Calculated properties

When P_O in SrPd3O4 (Pm-3n, no. 223) (1 in every 16 substituted) is calculated with r2SCAN meta-GGA, the substitution energy E_sub is 3.01 eV.
We ran revPBE+D3(BJ) on a 2D sheet of BiSb3S3Te3 (Cm, no. 8) (layer count 2) and found that its computed direct gap Eg,dir is 0.329 eV.
We ran PBE0@PBE on GaAl2AsSb2 (Imm2, no. 44) and found that its computed direct gap Eg,dir is 1.897 eV.
When V_H^0 in fluorite-type niobium dihydride (48-atom simulation cell, Nb-rich chemical potentials) is calculated with GGA-PBE, the defect formation enthalpy ΔHf is -0.06 eV.
We ran revPBE on the platinum(001) surface (Fm-3m, no. 225) (5.9 Å thick film) (remark: doubtful: it includes the strain energy of another functional's geometry) and found that its surface formation energy is 1.65 J/m². When Pt (Fm-3m) is measured, the mean surface energy is 2.28 J/m² (polycrystal).
When a slab model of the (100) surface of ordered Mg0.5Zn0.5 (~8 Å slab cut parallel to {11-20} of the hexagonal parent structure, with In occupying the outermost Mg sites) is calculated with GGA-PBEsol, the density of electronic states g(E) within roughly 0.2 eV on either side of the Fermi level is 0.342 states/eV per atom.
We ran GGA-PBE on a slab model of the (110) surface of aluminum nitride (~11 Å thick, outermost Al replaced by Ga) and found that its IP is 5.96 eV.
When ordered GaAs0.5Sb0.5 (R3m, no. 160) is calculated with GGA-PBEsol, the density of electronic states g(E) within roughly 0.4 eV on either side of the Fermi level is 0.046 states/eV per atom.
We ran GFN1-xTB (tight binding) on AlGa5P3As3 (Cm, no. 8) and found that its Hill-averaged shear modulus GH is 32.45 GPa, its VRH-averaged elastic modulus E is 83.13 GPa, its highest phonon frequency at q = 0 for the cell used in the calculation is 379.8 cm-1, its mixing energy relative to Al2PAs and Ga2PAs in the R3m structure is -19.71 meV per atom, its Poisson's ratio (Hill) is 0.281 and its Vickers hardness (empirical model) is 4.900 GPa.
We ran WC on the (111) surface of NaTl-type LiCd (Fd-3m) (7.8 Å film) and found that its density of electronic states g(E) within roughly 0.2 eV on either side of the Fermi level is 0.373 states/eV per atom.
When the CoCu3(001) surface (Cmcm, no. 63) (7.0 Å thick film) is calculated with GGA-PBE, the E_vac − EF is 4.41 eV.
When the ordered ZnS0.75Se0.25(11-20) surface (P3m1, no. 156) (3.8 Å thick film) is calculated with DFT-LDA, the CBM depth below vacuum is 3.37 eV.
When the LiBeAs(100) surface (P4/nmm, no. 129) (9.4 Å thick film) is calculated with AM05 (remark: doubtful: it includes the strain energy of another functional's geometry), the surface formation energy is 0.83 J/m².
When Si2CGe (R3m, no. 160) is calculated with r2SCAN meta-GGA, the density of electronic states g(E) within roughly 0.2 eV on either side of the Fermi level is 0.209 states/eV per atom and the mean Fermi speed is 8.604 10⁵ m/s.
When the trigonal tellurium(10-11) surface (P3121, no. 152) (9.5 Å thick film) is calculated with HSE03 (remark: doubtful: the step to a band edge, which was taken from another method's bands, may not hold here), the computed direct gap Eg,dir is 0.340 eV. When bulk Te (hexagonal, P3121) is measured, the band gap is 0.34 eV.
When Se_S^0 (site 4 of 6) in Hf3ZrS6Se2 (Cm, no. 8) (supercell size: 24 atoms, reference: pure elements) is calculated with PBE+D3(BJ), the defect formation enthalpy ΔHf is 0.53 eV.
When Te_Zn^0 in zinc telluride (I-4m2, no. 119) (biaxially strained by -1% in the (001) plane, cell of 32 atoms) is calculated with PBE0, the computed largest energy gap near the Fermi level is 2.517 eV and the computed E_gap (HOMO-LUMO) is 2.517 eV. Experiment gives undoped ZnTe (zinc blende, F-43m) a band gap of 2.25 eV.
When W_Ta in bcc tantalum (1 in every 32 substituted) is calculated with GGA-PBE, the density of electronic states g(E) within roughly 0.4 eV on either side of the Fermi level is 1.251 states/eV per atom.
We ran revPBE+D3(BJ) on B_Sn (next to 1 C) in Sn2CGe (Cm, no. 8) (1 in every 18 substituted) and found that its density of electronic states g(E) within roughly 0.4 eV on either side of the Fermi level is 0.155 states/eV per atom.
We ran HSE06 hybrid DFT on the ilmenite-type magnesium metastannate(11-20) surface (R-3, no. 148) (7.9 Å thick film) and found that its IP is 7.91 eV.
We ran PET-OMat-S (machine-learned potential) on 4H-niobium diselenide (remark: doubtful: it includes the strain energy of another functional's geometry) and found that its E_form is -0.81 eV per atom.
When the (110) surface of CuZnSn (Fmmm) (6.8 Å film) is calculated with GGA-PBE, the surface formation energy is 0.61 J/m².
When V_N^0 (site 3 of 3) in Sc5GaN6 (P-3m1, no. 164) (supercell size: 48 atoms, reference: pure elements) is calculated with r2SCAN+D3(BJ)-ATM (remark: doubtful: it includes the strain energy of another functional's geometry), the defect formation enthalpy ΔHf is 2.75 eV.
We ran GGA-PBE on the Cu3Au-type NaPb3(111) surface (16.8 Å thick film) (remark: doubtful: it includes the strain energy of another functional's geometry) and found that its surface formation energy is 0.33 J/m².